{"formula": "Hf2Cr3Fe", "sg": "R-3m", "xc": "MACE-MPA-0 (machine-learned potential)", "c44 [GPa]": 76.50, "ν_H": 0.327, "isotropic aggregate V_P [km s⁻¹]": 5.077, "S-wave velocity of the polycrystalline material [km s⁻¹]": 2.573, "elastic-constant Debye temperature T_D [K]": 349.5}